Computed values

With r²SCAN, we obtain for the (001) facet of Fe6Ga in #12 a surface energy of 2.24 J/m².
Calculations on the (10-11) surface of CaPt6Ga4 in P-6m2 with r²SCAN yield a surface energy of 1.34 J/m².
Calculations on the (20-21) facet of GaTi3N2 in #194 with r²SCAN yield a surface energy of 1.82 J/m².
With r²SCAN, we obtain for the (130) facet of Zr5Rh in #63 a surface energy of 1.78 J/m².
Calculations on the (10-11) facet of V2Ru3In in #164 with r²SCAN yield a surface energy of 1.98 J/m².
Calculations on the (10-10) facet of Cr4AlGeC2 in #187 with r²SCAN yield a surface energy of 1.63 J/m².
With r²SCAN, we obtain for the (110) facet of AgZn2GaSe4 in #121 a surface energy of 0.38 J/m².
With r²SCAN, we obtain for the (112) facet of Sc2Ni2Si3 in #63 (nonmagnetic calculation) a surface energy of 1.54 J/m².
With r²SCAN, we obtain for the (010) facet of SrSi7P10 in #1 (remark: may be polar) a surface energy of 0.81 J/m².
Calculations on the (100) facet of K4BaNb5O15 in #12 with r²SCAN yield a surface energy of 0.91 J/m².
With r²SCAN, we obtain for the (112) facet of Ti6MnRu5 in #71 (nonmagnetic calculation) a surface energy of 3.11 J/m².
With r²SCAN, we obtain for the (001) facet of Rh3Ge in #140 a surface energy of 1.99 J/m².
With r2SCAN+rVV10, we obtain for the (110) surface of SiTe2 in Ibam a surface energy of 0.14 J/m².
With r²SCAN, we obtain for the (10-12) facet of La2GdO3 in #164 a surface energy of 0.88 J/m².
Calculations on the (013) surface of RbKSiO3 in Ama2 with r²SCAN yield a surface energy of 0.39 J/m².
With r2SCAN+rVV10, we obtain for the (130) surface of Ga2SnGeSe6 in Fdd2 a surface energy of 0.44 J/m².
With r²SCAN, we obtain for the (100) facet of vuorelainenite (MnV2O4) a surface energy of 1.37 J/m².
With r²SCAN, we obtain for the (130) facet of NdRhIn2 in #63 a surface energy of 0.98 J/m².
Calculations on the (100) facet of Co3Ga2Ge in #65 with r²SCAN yield a surface energy of 1.35 J/m².
Calculations on the (101) facet of CuRh2O4 in #141 with r²SCAN yield a surface energy of 1.46 J/m².
With r²SCAN, we obtain for the (110) facet of Nd11Cu4In9 in #65 a surface energy of 0.97 J/m².
With r²SCAN, we obtain for the (112) facet of Magnéli phase V4O7 a surface energy of 0.99 J/m².
Calculations on the (-111) surface of Ca4Ti4O11 in P1 with r²SCAN yield a surface energy of 1.15 J/m².
Calculations on the (211) facet of tetragonal perovskite SrSnO3 with r²SCAN yield a surface energy of 1.44 J/m².